{"formula": "GaBAs2", "sg": "No. 115", "xc": "PET-OMAD-S (machine-learned potential)", "Debye characteristic temperature from elastic data [K]": 413.3}
{"formula": "In3P2Sb", "sg": "No. 44", "xc": "PET-OMat-S (machine-learned potential)", "Debye characteristic temperature from elastic data [K]": 247.8}
{"formula": "K4HBr3", "sg": "Pm-3m", "xc": "PBEsol", "Debye characteristic temperature from elastic data [K]": 189.9}
{"formula": "AlGa2InAs4", "sg": "No. 111", "xc": "PBEsol", "Debye characteristic temperature from elastic data [K]": 310.2}
{"formula": "ordered LiI0.25Cl0.75", "sg": "No. 221", "xc": "PBEsol", "Debye characteristic temperature from elastic data [K]": 320.9}
{"formula": "ordered Ge0.75Si0.25", "sg": "No. 115", "case": "(001) biaxial strain, ε = +3%", "xc": "PBEsol", "Debye characteristic temperature from elastic data [K]": 381.9}
{"formula": "L10 TiGa", "sg": "P4/mmm", "xc": "PBEsol", "Debye characteristic temperature from elastic data [K]": 456.3}
{"formula": "ordered Nb0.25Ta0.75", "sg": "No. 123", "xc": "PBEsol", "Debye characteristic temperature from elastic data [K]": 265.7, "measured": "Nb0.25Ta0.75 (alloy, Im-3m): Debye temperature 260 K"}
{"formula": "AlB2-type yttrium diboride", "xc": "LDA", "Debye characteristic temperature from elastic data [K]": 813.0}
{"formula": "HfTiCN", "sg": "No. 156", "xc": "r2SCAN", "Debye characteristic temperature from elastic data [K]": 589.5}
{"formula": "Cu2AgTi", "sg": "No. 119", "xc": "PBEsol", "Debye characteristic temperature from elastic data [K]": 317.6}
{"formula": "Al2AgTi", "sg": "No. 187", "xc": "PBEsol", "Debye characteristic temperature from elastic data [K]": 452.6}